{"formula": "amorphous oxide of In and Ga in the atomic ratio 1:2", "case": "Ga atom (bonded to 4 O; 3.38 Å from the defect) at an O vacancy (charge +2; the missing O was bonded to 1 In and 2 Ga; nearest metals Ga at 2.1 Å, Ga at 2.4 Å, Ga at 2.8 Å, In at 3.2 Å and Ga at 3.4 Å)", "xc": "r2SCAN", "remark": "not checked against measurements; a learned potential made the glass; includes a lasting rearrangement of the glass; without the cell's charged background, about 0.2 eV higher per unit of positive charge; with the core hole its sign may differ", "Ga 1s BE shift (initial state only) vs. mean Ga BE of the defect-free film [eV]": 0.18, "Ga 1s binding energy shift in the initial-state approximation, relative to the same atom without the defect [eV]": 0.06}
{"formula": "a-Ga2O3", "case": "Ga atom (bonded to 5 O; 3.67 Å from the defect) at an O vacancy (charge 0; the missing O was bonded to 2 Ga; nearest metals Ga at 1.4 Å, Ga at 1.6 Å, Ga at 2.7 Å, Ga at 3.6 Å and Ga at 3.6 Å)", "xc": "r2SCAN", "remark": "not checked against measurements; a learned potential made the glass; with the core hole its sign may differ", "Ga 1s BE shift (initial state only) vs. mean Ga BE of the defect-free film [eV]": 0.04, "Ga 1s binding energy shift in the initial-state approximation, relative to the same atom without the defect [eV]": 0.03}
{"formula": "amorphous oxide of In and Ga in the atomic ratio 1:5", "case": "Ga atom (bonded to 4 O; to 5 O without the defect; 2.26 Å from the defect) at an O vacancy (charge 0; the missing O was bonded to 1 In and 2 Ga; nearest metals Ga at 1.5 Å, In at 1.8 Å, Ga at 2.3 Å, Ga at 3.2 Å and Ga at 3.4 Å)", "xc": "r2SCAN", "remark": "not checked against measurements; a learned potential made the glass; with the core hole its sign may differ", "Ga 1s BE shift (initial state only) vs. mean Ga BE of the defect-free film [eV]": 0.58, "Ga 1s binding energy shift in the initial-state approximation, relative to the same atom without the defect [eV]": 0.43}
{"formula": "amorphous oxide of In and Ga in the atomic ratio 2:1", "case": "Ga atom (bonded to 5 O; 3.54 Å from the defect) at an O vacancy holding one H (charge -1; as H on metal; the missing O was bonded to 3 In and 1 Ga; nearest metals In at 1.9 Å, Ga at 2.1 Å, In at 2.1 Å, In at 2.6 Å and In at 3.3 Å)", "xc": "r2SCAN", "remark": "not checked against measurements; a learned potential made the glass; the structure isn't a minimum in HSE06; it may ionize in a larger cell; metals trap two of the electrons, and in HSE06 such forms are almost never as stable as charge +1; without the cell's charged background, about 0.2 eV higher per unit of positive charge; with the core hole its sign may differ", "Ga 1s BE shift (initial state only) vs. mean Ga BE of the defect-free film [eV]": -0.40, "Ga 1s binding energy shift in the initial-state approximation, relative to the same atom without the defect [eV]": -0.18}
{"formula": "amorphous Ga-Zn oxide (Ga:Zn = 5:1)", "case": "Ga atom (bonded to 5 O; 3.21 Å from the defect) at an O vacancy (charge 0; the missing O was bonded to 2 Ga and 1 Zn; nearest metals Zn at 1.6 Å, Ga at 1.7 Å, Ga at 1.7 Å, Ga at 3.2 Å and Ga at 3.7 Å)", "xc": "r2SCAN", "remark": "not checked against measurements; a learned potential made the glass; with the core hole its sign may differ", "Ga 1s BE shift (initial state only) vs. mean Ga BE of the defect-free film [eV]": 0.26, "Ga 1s binding energy shift in the initial-state approximation, relative to the same atom without the defect [eV]": -0.03}
{"formula": "amorphous Ga-Zn oxide (Ga:Zn = 2:1)", "case": "Ga atom (bonded to 4 O; 3.94 Å from the defect) at interstitial H (charge -1; as a hydroxyl; nearest metals Ga at 2.5 Å, Zn at 2.5 Å, Zn at 2.5 Å, Zn at 2.6 Å and Ga at 2.7 Å)", "xc": "r2SCAN", "remark": "not checked against measurements; a learned potential made the glass; metals trap two of the electrons; includes a lasting rearrangement of the glass; without the cell's charged background, about 0.2 eV higher per unit of positive charge; with the core hole its sign may differ", "Ga 1s BE shift (initial state only) vs. mean Ga BE of the defect-free film [eV]": -0.18, "Ga 1s binding energy shift in the initial-state approximation, relative to the same atom without the defect [eV]": -0.08}
{"formula": "amorphous Ga-Zn oxide (Ga:Zn = 1:1)", "case": "Ga atom (bonded to 5 O; 3.90 Å from the defect) at interstitial H (charge +1; as a hydroxyl; nearest metals Ga at 2.3 Å, Zn at 2.4 Å, Zn at 2.5 Å, Ga at 2.7 Å and Ga at 2.8 Å)", "xc": "r2SCAN", "remark": "not checked against measurements; a learned potential made the glass; without the cell's charged background, about 0.2 eV higher per unit of positive charge; with the core hole its sign may differ", "Ga 1s BE shift (initial state only) vs. mean Ga BE of the defect-free film [eV]": 0.07, "Ga 1s binding energy shift in the initial-state approximation, relative to the same atom without the defect [eV]": 0.06}
{"formula": "a-InGaZnO4", "case": "Ga atom (bonded to 4 O; 3.89 Å from the defect) at an O vacancy holding one H (charge -1; as H on metal; the missing O was bonded to 3 In and 1 Zn; nearest metals In at 2.1 Å, In at 2.1 Å, In at 2.4 Å, Zn at 2.4 Å and Zn at 3.0 Å)", "xc": "r2SCAN", "remark": "not checked against measurements; a learned potential made the glass; it may ionize in a larger cell; metals trap two of the electrons, and in HSE06 such forms are almost never as stable as charge +1; without the cell's charged background, about 0.2 eV higher per unit of positive charge; with the core hole its sign may differ", "Ga 1s BE shift (initial state only) vs. mean Ga BE of the defect-free film [eV]": -0.03, "Ga 1s binding energy shift in the initial-state approximation, relative to the same atom without the defect [eV]": -0.12}
{"formula": "amorphous In-Ga-Zn oxide (In:Ga:Zn = 1:3:6)", "case": "Ga atom (bonded to 4 O; 3.43 Å from the defect) at two interstitial H from a split H2 (charge 0; as one H on metal and a hydroxyl; the metals nearest to either H are Zn at 1.7 Å, Zn at 1.8 Å, Ga at 2.3 Å, Zn at 2.5 Å and In at 2.7 Å)", "xc": "r2SCAN", "remark": "not checked against measurements; a learned potential made the glass; with the core hole its sign may differ", "Ga 1s BE shift (initial state only) vs. mean Ga BE of the defect-free film [eV]": 0.07, "Ga 1s binding energy shift in the initial-state approximation, relative to the same atom without the defect [eV]": -0.19}